Relaxed structures from a DFT study of randomly placed Rh atoms on Al sites in Al3Sc (Pm-3m); 2.9 per 100 lattice sites, or 4% of the Al sites

They can include metastable forms, forms that only their symmetry keeps from distorting, and reference structures, such as a clean host or a free molecule. Many lattices were held, and may come from another functional. Learned potentials proposed many of the starting structures, and made any amorphous part.

A periodic cell (150 Al, 6 Rh and 52 Sc atoms), relaxed in PBEsol with the lattice free:
208
Lattice="0.0021 8.1304 -12.1792 -0.0025 12.2009 8.1229 16.2797 -0.0009 -0.0034" pbc="T T T"
Al 6.1 8.124 -10.15
Al 0.002 10.169 -10.15
Al 4.068 10.166 -10.154
Al 8.142 10.166 -10.153
Al 12.22 10.164 -10.15
Al 2.032 8.139 -10.15
Al 10.181 8.119 -10.149
Al 14.256 8.127 -10.148
Al 2.032 6.078 -8.132
Al 6.097 6.094 -8.118
Al 10.178 6.094 -8.119
Al 14.254 6.087 -8.124
Sc 0.008 8.135 -8.116
Sc 4.063 8.131 -8.121
Sc 8.14 8.133 -8.122
Sc 12.216 8.129 -8.122
Al 2.036 10.186 -8.116
Al 6.101 10.171 -8.123
Al 10.18 10.172 -8.12
Al 14.253 10.175 -8.121
Sc 0.007 12.221 -8.128
Sc 4.065 12.212 -8.127
Sc 8.138 12.209 -8.127
Sc 12.221 12.218 -8.125
Al 14.256 16.314 -6.16
Al 10.181 4.068 -6.089
Al 4.063 6.097 -6.089
Al 8.138 6.101 -6.089
Al 12.222 6.101 -6.091
Al 16.277 6.105 -6.085
Al 2.035 8.134 -6.084
Al 6.1 8.136 -6.09
Al 10.18 8.141 -6.089
Al 14.252 8.141 -6.09
Al 0.014 10.191 -6.086
Al 4.056 10.177 -6.085
Al 8.142 10.172 -6.087
Al 12.221 10.179 -6.09
Al 6.095 12.221 -6.088
Al 10.181 12.21 -6.091
Al 14.263 12.245 -6.084
Al 8.149 14.234 -6.087
Al 12.24 14.244 -6.079
Al 6.094 16.243 -6.085
Al 10.191 16.267 -6.093
Al 2.039 12.289 -6.024
Al 0.065 14.243 -6.023
Al 3.981 14.234 -6.01
Al 2.029 16.185 -6.019
Sc 4.061 4.062 -4.061
Sc 8.146 4.063 -4.061
Sc 12.216 4.064 -4.066
Sc 16.275 4.066 -4.059
Al 6.102 6.103 -4.066
Al 10.183 6.117 -4.051
Al 14.247 6.12 -4.055
Sc 8.147 8.145 -4.051
Sc 16.278 8.149 -4.058
Sc 12.22 8.157 -4.052
Al 2.018 10.181 -4.057
Al 10.195 10.172 -4.065
Al 14.252 10.188 -4.056
Sc 16.271 12.185 -4.061
Rh 2.054 14.225 -4.124
Al 6.104 14.226 -4.059
Sc 8.149 16.258 -4.054
Sc 16.249 16.28 -4.078
Al 6.109 18.293 -4.055
Al 10.196 18.287 -4.065
Sc 4.061 20.32 -4.055
Sc 8.146 20.325 -4.057
Sc 12.222 20.313 -4.056
Sc 16.273 20.318 -4.058
Al 2.03 6.112 -4.047
Sc 4.059 8.153 -4.044
Al 6.111 10.165 -4.042
Sc 4.088 12.157 -4.044
Sc 8.148 12.189 -4.048
Sc 12.217 12.198 -4.049
Al 10.186 14.216 -4.049
Al 14.315 14.212 -3.952
Sc 12.225 16.247 -4.047
Sc 4.087 16.289 -4.047
Al 2.014 18.274 -4.047
Al 14.249 18.274 -4.03
Al 1.951 12.341 -2.07
Al 3.995 14.221 -2.114
Al 1.925 15.999 -2.119
Al 4.064 2.023 -2.032
Al 8.145 2.023 -2.035
Al 12.23 2.015 -2.038
Al 16.262 2.018 -2.033
Al 2.026 4.062 -2.031
Al 6.105 4.059 -2.037
Al 10.185 4.061 -2.036
Al 14.245 4.066 -2.035
Al 4.047 6.11 -2.034
Al 8.161 6.111 -2.034
Al 12.216 6.128 -2.031
Al 16.274 6.125 -2.032
Al 2.016 8.223 -1.955
Al 6.099 8.165 -2.032
Al 14.253 8.271 -1.974
Al 6.094 12.181 -2.027
Al 14.304 12.155 -1.975
Al 8.16 14.222 -2.028
Al 12.199 14.204 -2.019
Rh 16.227 14.173 -1.985
Al 14.321 16.169 -2.014
Al 6.093 16.251 -2.026
Al 10.183 16.254 -2.02
Al 0.017 18.275 -2.022
Al 4.04 18.277 -2.028
Al 8.144 18.293 -2.028
Al 12.221 18.276 -2.022
Al 10.197 8.251 -1.948
Al 0.034 10.178 -1.927
Al 3.919 10.198 -1.941
Al 8.224 10.171 -1.943
Al 12.236 10.187 -1.904
Al 10.192 12.096 -1.942
Al 14.32 14.222 -0.09
Al 2.028 2.031 -0.003
Al 6.105 2.026 -0.006
Al 10.184 2.026 -0.004
Al 14.245 2.015 -0.012
Sc 4.07 4.068 -0.009
Sc 8.144 4.068 -0.007
Sc 12.215 4.066 -0.005
Sc 16.272 4.066 -0.009
Al 2.024 6.108 -0.005
Al 6.105 6.093 -0.007
Al 10.184 6.106 -0.005
Al 14.246 6.105 -0.007
Sc 4.095 8.104 -0.009
Sc 8.109 8.098 -0.007
Sc 12.234 8.117 0.008
Sc 16.259 8.126 0.008
Rh 2.017 10.175 0.013
Al 6.091 10.173 -0.008
Rh 10.184 10.171 -0.002
Rh 14.263 10.192 -0.025
Sc 0.002 12.174 0.024
Sc 4.059 12.245 -0.018
Sc 8.099 12.238 0.002
Sc 12.24 12.226 0.017
Al 1.95 14.227 -0.037
Al 6.082 14.237 -0.006
Al 10.18 14.225 0.008
Sc 4.046 16.247 -0.01
Sc 0.005 16.285 0.04
Sc 8.132 16.261 0.006
Sc 12.216 16.252 0.004
Al 10.185 8.248 1.945
Al 3.99 10.167 1.946
Al 8.207 10.164 1.941
Al 10.181 12.085 1.949
Al 2.029 4.073 2.019
Al 6.103 4.076 2.022
Al 10.183 4.073 2.023
Al 14.247 4.066 2.021
Al 4.058 6.113 2.022
Al 8.149 6.113 2.023
Al 12.227 6.129 2.026
Al 16.272 6.13 2.02
Al 2.025 8.249 1.952
Al 6.101 8.163 2.018
Al 12.231 10.167 1.97
Al 16.26 10.155 2.005
Al 2.025 12.098 1.972
Al 6.091 12.169 2.023
Al 4.04 14.222 2.022
Al 8.145 14.222 2.033
Al 12.232 14.21 2.026
Al 16.267 14.203 2.04
Al 2.024 16.262 2.032
Al 6.096 16.261 2.034
Al 14.247 16.261 2.028
Al 14.247 8.377 2.054
Al 14.249 11.97 2.06
Al 2.04 6.115 4.035
Sc 8.134 8.14 4.048
Sc 12.187 8.119 4.042
Al 6.099 10.163 4.041
Sc 8.141 12.185 4.05
Sc 12.179 12.208 4.039
Al 10.175 14.217 4.048
Al 6.092 6.107 4.061
Al 10.177 6.118 4.051
Al 14.258 6.122 4.058
Sc 0.037 8.113 4.05
Sc 4.061 8.138 4.051
Al 2.029 10.149 4.09
Al 10.181 10.16 4.071
Rh 14.243 10.164 4.107
Sc 0.032 12.204 4.059
Sc 4.061 12.184 4.056
Al 2.027 14.217 4.062
Al 6.098 14.226 4.059
Al 14.247 14.209 4.064
Al 16.198 10.148 6.02
Al 12.303 10.154 6.015
Al 14.244 12.107 6.009
Al 4.062 10.151 6.091
Al 8.135 10.16 6.085
Al 2.021 12.178 6.098
Al 6.101 12.191 6.092
Al 10.186 12.176 6.086

A periodic cell (150 Al, 6 Rh and 52 Sc atoms), relaxed in PBEsol with the lattice free:
208
Lattice="-12.206 -8.0984 -4.0796 -8.137 4.0597 12.217 -4.0758 12.1485 -8.1394" pbc="T T T"
Al -14.227 4.038 -10.18
Al -12.121 6.166 -10.173
Sc -16.228 4.039 -8.172
Al -10.18 6.165 -8.223
Al -6.108 10.124 -8.158
Al -14.246 -1.937 -8.063
Sc -12.207 4.047 -8.143
Al -14.249 6.074 -8.14
Sc -12.269 8.107 -8.09
Sc -8.108 8.107 -8.095
Al -14.248 1.942 -8.03
Al -12.305 -1.936 -6.106
Rh -14.237 -0.005 -6.108
Al -10.178 0.001 -6.101
Al -12.281 1.941 -6.109
Al -16.279 2.031 -6.109
Al -10.182 4.049 -6.12
Rh -18.316 4.07 -6.102
Al -14.246 4.067 -6.109
Al -20.247 6.001 -6.113
Al -16.392 5.997 -6.091
Al -12.194 6.077 -6.111
Al -8.166 6.079 -6.112
Al -14.27 8.085 -6.099
Al -10.192 8.113 -6.103
Al -6.106 8.107 -6.095
Al -8.139 10.128 -6.101
Al -4.058 10.128 -6.098
Al -6.103 12.145 -6.102
Al -14.253 1.948 -4.193
Al -18.302 2.113 -4.172
Sc -12.214 -4.047 -4.076
Al -10.175 -2.021 -4.075
Al -14.246 -1.936 -4.147
Sc -8.131 -0.01 -4.067
Al -10.178 2.022 -4.091
Al -6.103 2.018 -4.071
Sc -12.212 4.044 -4.08
Sc -8.142 4.048 -4.078
Sc -4.065 4.056 -4.068
Al -18.375 6.023 -4.074
Al -14.256 6.074 -4.082
Al -10.182 6.081 -4.062
Al -6.102 6.081 -4.06
Sc -16.286 8.106 -4.069
Sc -12.223 8.111 -4.07
Sc -8.139 8.114 -4.063
Sc -4.115 8.116 -4.091
Al -10.182 10.127 -4.063
Sc -8.181 12.146 -4.112
Sc -16.321 0.023 -4.049
Sc -12.168 0.003 -4.028
Sc -16.252 4.046 -4.047
Al -6.094 10.219 -3.952
Rh -20.349 6.07 -2.065
Al -12.223 -6.079 -2.034
Al -14.239 -4.05 -2.04
Al -10.176 -4.039 -2.025
Al -8.062 -2.113 -2.029
Al -16.268 -2.017 -2.048
Al -12.215 -2.022 -2.033
Al -14.253 0.017 -2.038
Al -10.161 -0.008 -2.025
Al -6.1 0.007 -2.041
Al -16.276 2.042 -2.046
Al -12.215 2.027 -2.032
Al -8.145 2.02 -2.028
Al -4.067 2.02 -2.038
Al -14.239 4.049 -2.039
Al -10.173 4.049 -2.031
Al -2.037 4.035 -2.034
Al -18.394 4.148 -2.044
Al -6.095 4.056 -2.033
Al -16.264 6.079 -2.038
Al -12.224 6.08 -2.029
Al -8.148 6.083 -2.033
Al -3.988 6.158 -2.03
Al -18.401 7.996 -2.05
Al -14.257 8.107 -2.031
Al -10.176 8.109 -2.032
Al -6.105 8.09 -2.031
Al -16.298 10.123 -2.037
Al -12.233 10.136 -2.036
Al -8.076 10.198 -2.039
Al -10.167 12.174 -2.022
Al -6.115 -2.112 -0.079
Sc -16.324 4.062 -0.051
Al -22.282 6.084 -0.099
Al -18.398 6.081 -0.079
Sc -16.267 -4.05 -0.006
Sc -12.214 -4.047 0.008
Al -14.237 -2.011 0.007
Sc -16.275 0.024 -0.002
Sc -12.247 0.018 -0.026
Sc -8.094 -0.008 -0.05
Sc -4.075 -0.014 -0.01
Al -18.309 2.045 0.002
Al -6.109 2.019 0.01
Al -2.033 2.017 -0.003
Sc -20.344 4.015 0.035
Sc -12.163 4.041 -0.027
Sc -8.144 4.046 0.007
Sc -4.065 4.052 -0.001
Al -10.185 6.079 0.012
Al -6.099 6.081 -0.006
Sc -24.401 8.095 -0.009
Sc -16.296 8.102 -0.002
Sc -12.218 8.115 0.006
Sc -8.139 8.111 -0.004
Sc -20.335 8.152 0.048
Al -14.26 10.133 0.016
Al -10.169 10.142 0.006
Sc -8.161 12.123 -0.003
Sc -12.203 12.164 0.007
Al -14.235 -6.156 0.063
Al -10.175 -1.941 0.077
Al -10.179 1.941 0.113
Al -14.233 2.12 0.116
Al -14.248 6.001 0.072
Al -18.322 10.215 0.074
Al -10.082 14.18 0.067
Al -14.229 -4.032 2.034
Al -16.286 -2.008 2.024
Al -12.128 -1.939 2.036
Al -8.236 -1.94 2.03
Al -18.307 0.017 2.033
Al -14.244 0.001 2.032
Rh -10.18 0.005 2.042
Al -6.111 -0.012 2.019
Al -8.212 1.938 2.032
Al -20.367 2.035 2.046
Al -12.207 2.031 2.034
Al -4.047 2.019 2.037
Al -16.208 2.122 2.029
Al -6.108 4.046 2.036
Al -22.382 4.076 2.034
Al -18.308 4.073 2.023
Rh -14.239 4.07 2.033
Al -10.173 4.066 2.037
Al -16.188 6.002 2.024
Al -12.302 6.004 2.033
Al -20.362 6.083 2.037
Al -8.133 6.074 2.038
Al -18.306 8.076 2.03
Al -14.258 8.132 2.032
Al -10.185 8.1 2.036
Al -6.112 8.107 2.034
Al -12.205 10.148 2.038
Al -8.13 10.136 2.028
Al -16.372 10.219 2.037
Rh -18.308 12.154 2.036
Al -14.249 12.158 2.04
Al -10.097 12.237 2.038
Al -12.212 14.178 2.037
Sc -16.261 -4.012 4.019
Al -10.181 -1.934 3.994
Al -10.182 1.942 3.96
Al -14.235 2.121 3.95
Sc -20.308 4.062 4.029
Al -14.246 5.999 3.989
Al -18.306 -2.025 4.076
Al -14.24 -2.016 4.064
Sc -20.35 0.016 4.077
Sc -16.276 0.023 4.06
Sc -12.258 0.019 4.092
Sc -8.095 0.005 4.111
Al -18.314 2.04 4.07
Al -6.096 2.024 4.061
Sc -12.163 4.041 4.095
Sc -8.138 4.041 4.068
Sc -16.315 4.055 4.109
Al -18.313 6.084 4.078
Al -10.179 6.079 4.066
Al -6.103 6.081 4.072
Sc -16.285 8.107 4.054
Sc -12.217 8.11 4.067
Sc -8.142 8.113 4.076
Al -14.254 10.139 4.065
Al -10.177 10.144 4.057
Sc -12.2 12.17 4.071
Al -18.21 -4.13 6.097
Al -20.34 -2.03 6.101
Al -16.265 -2.019 6.106
Al -18.323 0.022 6.1
Al -14.254 0.018 6.1
Al -10.175 0.005 6.096
Al -16.249 2.038 6.105
Al -12.225 2.03 6.096
Al -8.144 2.025 6.105
Al -10.169 4.048 6.104
Al -6.089 4.033 6.11
Al -14.239 4.052 6.107
Al -16.258 6.079 6.098
Al -12.224 6.078 6.101
Al -8.13 6.077 6.111
Al -14.244 8.104 6.096
Al -10.178 8.11 6.118
Al -12.195 10.142 6.116
Al -18.301 -2.02 8.145
Sc -16.324 0.016 8.1
Sc -12.173 0.006 8.096
Sc -12.216 4.043 8.146
Sc -8.126 4.04 8.146
Al -10.173 6.077 8.141
Al -14.246 1.945 8.233
Al -10.179 2.026 8.158
Al -12.294 1.941 10.179
Al -10.175 4.045 10.177

A periodic cell (150 Al, 6 Rh and 52 Sc atoms), relaxed in PBEsol with the lattice free:
208
Lattice="-4.0601 12.2199 0.0018 0.0011 -0.0021 -16.2556 -16.2414 -4.0737 0.0006" pbc="T T T"
Al -10.16 6.09 -16.25
Sc -16.21 -0.036 -16.222
Sc -12.181 0.064 -16.225
Sc -12.19 4.046 -16.246
Sc -16.228 4.096 -16.199
Sc -16.236 8.114 -16.208
Al -16.203 -2.039 -14.228
Al -12.179 -2.015 -14.226
Al -8.138 -2.038 -14.236
Al -2.026 0 -14.232
Al -10.083 0.123 -14.237
Al -6.177 0.11 -14.242
Rh -8.1 2.039 -14.24
Al -4.058 2.036 -14.243
Al -10.087 3.933 -14.235
Al -18.264 4.033 -14.229
Al -6.17 3.965 -14.236
Al -2.018 4.096 -14.234
Al -16.227 6.106 -14.21
Al -12.19 6.09 -14.227
Al -8.129 6.115 -14.224
Al -4.065 6.094 -14.236
Al -18.256 8.161 -14.226
Al -14.206 8.157 -14.228
Al -10.16 8.15 -14.23
Al -6.096 8.154 -14.229
Al -8.133 10.2 -14.227
Al -4.052 10.181 -14.231
Al -14.199 0.087 -14.141
Al -16.146 2.033 -14.135
Al -12.284 2.039 -14.142
Al -14.21 3.978 -14.135
Al -10.074 2.026 -12.262
Al -6.184 2.033 -12.276
Sc -16.232 -4.073 -12.195
Al -14.187 -2.032 -12.176
Al -10.145 -2.035 -12.214
Sc -16.268 -0.046 -12.194
Sc -12.122 -0.033 -12.195
Sc -8.136 -0.044 -12.155
Sc -4.075 0.009 -12.202
Rh -14.216 2.04 -12.179
Al -2.036 2.03 -12.204
Sc -16.28 4.115 -12.191
Sc -12.13 4.101 -12.201
Sc -8.13 4.107 -12.162
Sc -4.069 4.061 -12.209
Al -18.271 6.117 -12.194
Al -14.206 6.116 -12.186
Al -10.152 6.11 -12.208
Al -6.095 6.101 -12.215
Al -2.026 6.102 -12.192
Sc -4.062 8.137 -12.201
Sc -16.228 8.156 -12.184
Sc -12.188 8.152 -12.186
Sc -8.13 8.155 -12.193
Al -10.167 10.192 -12.206
Al -6.093 10.187 -12.198
Al -12.247 2.03 -10.256
Al -14.206 3.978 -10.251
Al -16.228 -2.033 -10.157
Al -6.103 0 -10.166
Al -2.029 0.009 -10.161
Al -14.197 0.082 -10.247
Al -16.153 2.032 -10.249
Al -8.134 2.028 -10.165
Al -4.071 2.035 -10.173
Al -10.161 4.044 -10.165
Al -18.265 4.055 -10.163
Al -6.095 4.061 -10.17
Al -2.025 4.075 -10.165
Al -16.213 6.108 -10.159
Al -12.206 6.105 -10.162
Al -8.121 6.115 -10.158
Al -4.067 6.102 -10.166
Al -6.091 8.142 -10.162
Al -18.258 8.156 -10.159
Al -10.162 8.164 -10.158
Al -8.121 10.188 -10.159
Al -4.06 10.182 -10.16
Al -12.1 -2.028 -10.074
Al -8.215 -2.04 -10.066
Al -10.155 -0.069 -10.077
Al -14.21 8.232 -10.071
Sc -16.234 -4.07 -8.124
Al -14.201 -2.022 -8.141
Rh -10.157 -2.047 -8.13
Sc -16.23 0.002 -8.132
Sc -12.218 0.049 -8.131
Sc -8.091 0.039 -8.123
Sc -4.066 0.003 -8.124
Al -18.256 2.029 -8.137
Al -14.213 2.038 -8.12
Al -10.164 2.032 -8.132
Al -6.093 2.042 -8.123
Al -2.028 2.04 -8.121
Sc -16.235 4.059 -8.137
Sc -12.186 4.062 -8.132
Sc -8.127 4.072 -8.126
Sc -4.059 4.07 -8.124
Al -18.27 6.1 -8.125
Al -14.21 6.095 -8.133
Al -10.153 6.098 -8.123
Al -6.087 6.107 -8.121
Sc -16.278 8.102 -8.127
Sc -12.144 8.099 -8.123
Sc -8.119 8.147 -8.123
Sc -4.053 8.141 -8.125
Al -10.158 10.183 -8.119
Al -6.088 10.185 -8.122
Al -12.095 -2.033 -6.179
Al -8.219 -2.042 -6.175
Al -10.158 -0.094 -6.171
Al -14.217 8.239 -6.178
Al -16.233 -2.039 -6.091
Al -14.196 -0.015 -6.085
Al -6.105 0.005 -6.085
Al -2.024 0.005 -6.089
Al -16.233 2.027 -6.091
Al -12.167 2.033 -6.08
Al -8.147 2.028 -6.088
Al -4.065 2.04 -6.079
Al -18.265 4.049 -6.085
Al -14.208 4.049 -6.089
Al -10.158 4.063 -6.084
Al -6.094 4.058 -6.082
Al -2.023 4.08 -6.081
Al -16.225 6.107 -6.108
Al -12.195 6.108 -6.087
Al -8.127 6.115 -6.093
Al -4.047 6.104 -6.078
Al -6.086 8.145 -6.088
Al -18.258 8.178 -6.089
Al -10.163 8.157 -6.089
Al -8.118 10.187 -6.091
Al -4.052 10.181 -6.086
Sc -8.149 -0.05 -4.091
Sc -16.217 -0.047 -4.086
Sc -12.168 0.04 -4.072
Sc -4.068 0.012 -4.054
Sc -16.235 4.109 -4.104
Sc -8.125 4.106 -4.093
Sc -20.275 8.148 -4.054
Sc -16.229 8.117 -4.114
Sc -12.206 8.153 -4.063
Sc -8.129 8.154 -4.06
Al -10.171 10.19 -4.053
Al -6.085 10.186 -4.055
Al -14.107 -2.026 -3.962
Al -18.181 2.026 -3.976
Al -10.071 2.023 -3.953
Al -6.18 2.034 -3.987
Al -2.023 2.043 -4.043
Sc -12.187 4.059 -4.047
Sc -4.06 4.07 -4.043
Al -18.261 6.107 -4.035
Al -14.213 6.115 -4.039
Al -10.162 6.103 -4.048
Al -6.089 6.101 -4.044
Sc -4.049 8.136 -4.049
Al -10.24 -2.027 -3.948
Al -14.29 2.024 -3.946
Al -16.241 -2.038 -2.031
Rh -12.183 -2.039 -2.037
Al -14.202 -0.001 -2.024
Al -10.158 0.015 -2.025
Al -2.017 -0.002 -2.031
Al -6.167 0.111 -2.025
Rh -16.258 2.034 -2.029
Al -12.178 2.043 -2.013
Rh -8.106 2.039 -2.025
Al -4.046 2.047 -2.019
Al -18.177 3.971 -2.025
Al -14.296 3.994 -2.025
Al -10.089 3.986 -2.022
Al -6.165 3.964 -2.021
Al -1.943 4.149 -2.026
Al -16.241 6.108 -2.027
Al -12.192 6.091 -2.027
Al -8.131 6.117 -2.032
Al -4.07 6.094 -2.025
Al -10.165 8.141 -2.029
Al -18.171 8.232 -2.028
Al -14.297 8.222 -2.029
Al -6.089 8.159 -2.026
Al -12.177 10.175 -2.036
Al -8.135 10.201 -2.029
Al -4.033 10.181 -2.028
Al -14.115 -2.016 -0.103
Al -10.242 -2.015 -0.104
Al -18.172 2.027 -0.07
Al -14.292 2.029 -0.107
Sc -16.219 -4.069 -0.007
Sc -8.144 -0.048 -0.021
Sc -4.071 0.015 -0.005
Al -10.025 2.031 -0.034
Al -6.234 2.039 -0.001
Al -2.018 2.045 -0.014
Sc -8.13 4.122 0
Sc -4.062 4.069 -0.004
Al -18.26 6.104 -0.021
Al -14.214 6.098 -0.014
Al -6.092 6.097 0.001
Sc -12.192 8.136 -0.007
Sc -4.045 8.134 -0.004
Sc -8.128 8.158 -0.001
Al -10.162 10.204 -0.002
Al -6.087 10.188 0
